DFT results

compound	case	functional	remark	infrared intensity (per cell, field normal to the surface) [km/mol]
SiO2(101) (α-cristobalite, 4.9 single silanols/nm²)	band of the Hf-Cl stretch of Cl bonded to Hf (mixed with the bend of OH bonded to C and Hf; one mode per cell) at the reacting site after the step O-HfCl3* + glycol → O-HfCl2(OCH2CH2OH)* + HCl (earlier: HfCl4 binds at O-H and loses Cl as HCl), simulation cell of 1.6 nm²	PBEsol	not checked against measurements; another conformer than in r2SCAN+rVV10; the product may have lower forms; less sure, as it couples to atoms that were held	24